Calculated properties

TM gives Ca substituting for Au in Nb3Au2 (space group I4/mmm) (1 in 10) (remark: doubtful: it includes the strain energy of another functional's geometry) a ΔE_sub of 1.45 eV.
PBEsol gives Co substituting for Pt in PtNiAl3 (space group P3m1) (1 in 6) a ΔE_sub of 1.28 eV.
PET-OMat-S (machine-learned potential) gives a Bi_Se center (site 6 of 7) in MoW₃SSe₇ (space group Pm, monoclinic) (1 in 14) (remark: doubtful: it includes the strain energy of another functional's geometry) a ΔE_sub of 1.72 eV.
SevenNet-l3i5 (machine-learned potential) gives a Re_Cu center in L12 CuAu₃ (1 in 8) a ΔE_sub of 2.61 eV.
r2SCAN+D3(BJ) predicts that S substituting for As (3-fold site) in α-As2Te3 (space group C2/m) (1 in 12) has a ΔE_sub of 0.83 eV.
HSE06 predicts that a Sn_Si center (site 2 of 3) in Ir₃RuY₂Si₄ (space group P4̄m2, tetragonal) (1 in 16) has a ΔE_sub of 1.62 eV.
LDA predicts that a Sn_Bi center in BiScCa₂O₆ (space group P2₁/c, monoclinic) (1 in 4) (remark: doubtful: it includes the strain energy of another functional's geometry) has a ΔE_sub of -1.20 eV.
r2SCAN+SOC gives a S_C center (next to 6 Ti) in Ti₄HfC₂N₃ (space group R3m, rhombohedral) (1 in 8) (remark: doubtful: it includes the strain energy of another functional's geometry) a ΔE_sub of 0.44 eV.